Simulation summary

crystal, functional, remark, result
PbZrO3/LaSc0.75In0.25O3 on PbZrO3(001), a dielectric-dependent hybrid + SOC, this method failed a lab check: barrier for electrons, electron barrier from the first layer into the second 2.029 eV
"AlxGa1−xSb (x = 0.9375)/InAs heterojunction, pseudomorphic on InAs(001)", HSE06 + SOC, -, electron barrier from the first layer into the second -1.350 eV; hole barrier from the first layer into the second 0.262 eV; theoretical first layer's gap 1.387 eV; theoretical second layer's gap 0.300 eV
MgS0.8125Te0.1875/MgSe on InP(001), HSE06 + SOC, -, electron barrier from the first layer into the second -0.157 eV; hole barrier from the first layer into the second 0.405 eV; theoretical first layer's gap 3.276 eV; theoretical second layer's gap 3.524 eV
"LaGaxLu1−xO3 (x = 0.5)/CaxPb1−xZrO3 (x = 0.5) heterojunction, pseudomorphic on LaInO3(001)", a dielectric-dependent hybrid + SOC, this method failed a lab check: barrier for electrons, electron barrier from the first layer into the second -1.389 eV
BaZr0.5Sn0.5O3/SrZr0.75Hf0.25O3 on LaInO3(001), a dielectric-dependent hybrid + SOC, this method failed a lab check: barrier for electrons, electron barrier from the first layer into the second -0.597 eV
"AlxGa1−xAs (x = 0.6875)/InxAl1−xP (x = 0.5) heterojunction, pseudomorphic on GaAs(001)", HSE06 + SOC, -, electron barrier from the first layer into the second -0.151 eV; hole barrier from the first layer into the second 0.396 eV; theoretical first layer's gap 1.954 eV; theoretical second layer's gap 2.199 eV
"MgS1−xSex (x = 0.1875)/Hg0.125Zn0.875S0.125Se0.875 heterojunction, pseudomorphic on GaAs(001)", HSE06 + SOC, -, electron barrier from the first layer into the second -0.789 eV; hole barrier from the first layer into the second -1.390 eV; theoretical first layer's gap 4.106 eV; theoretical second layer's gap 1.927 eV
In0.9375Al0.0625As0.1875P0.8125/In0.5Ga0.5As on InP(001), HSE06 + SOC, -, electron barrier from the first layer into the second -0.287 eV; hole barrier from the first layer into the second -0.368 eV; theoretical first layer's gap 1.306 eV; theoretical second layer's gap 0.652 eV
"LaGaO3/BaTiO3 heterojunction, pseudomorphic on SrTiO3(001)", a dielectric-dependent hybrid + SOC, this method failed a lab check: barrier for electrons, electron barrier from the first layer into the second -2.249 eV
"AlxGa1−xSb (x = 0.0625)/InxAl1−xAs (x = 0.875) heterojunction, pseudomorphic on In0.875Al0.125As(001)", HSE06 + SOC, -, electron barrier from the first layer into the second -0.834 eV; hole barrier from the first layer into the second 0.704 eV; theoretical first layer's gap 0.697 eV; theoretical second layer's gap 0.567 eV
"BaxCa1−xGeO3 (x = 0.5)/NaNbO3 heterojunction, pseudomorphic on Ba0.5Ca0.5GeO3(001)", a dielectric-dependent hybrid + SOC, this method failed a lab check: barrier for electrons, electron barrier from the first layer into the second 0.964 eV
"AlAs1−xSbx (x = 0.125)/AlxGa1−xAs (x = 0.75) heterojunction, pseudomorphic on GaAs(110)", HSE06 + SOC, -, electron barrier from the first layer into the second 0.190 eV; hole barrier from the first layer into the second 0.165 eV; theoretical first layer's gap 1.599 eV; theoretical second layer's gap 1.954 eV
"Ge/Cd0.0625Mg0.9375S0.875Te0.125 heterojunction, pseudomorphic on Ge(110)", HSE06 + SOC, this method failed a lab check: barrier for electrons, electron barrier from the first layer into the second 0.326 eV
"GaAs0.0625P0.75Sb0.1875/Ge heterojunction, pseudomorphic on Ge(110)", HSE06 + SOC, this method failed a lab check: barrier for electrons, electron barrier from the first layer into the second -0.253 eV
β-AlIn0.25Ga0.75O3/β-Al0.25Ga1.75O3 on β-Ga2O3(001), a dielectric-dependent hybrid + SOC, -, electron barrier from the first layer into the second -0.362 eV; theoretical first layer's gap 5.706 eV; theoretical second layer's gap 5.231 eV
"LaAlxSc1−xO3 (x = 0.75)/KxNa1−xTaO3 (x = 0.5) heterojunction, pseudomorphic on LaAl0.75Sc0.25O3(001)", a dielectric-dependent hybrid + SOC, this method failed a lab check: barrier for electrons, electron barrier from the first layer into the second -2.011 eV